Computed values

We ran HSE06 on Zr₃Y₂Lu₂N₈ (P4₁2₁2) and found that its magnetic moment is 0.00 μB per atom.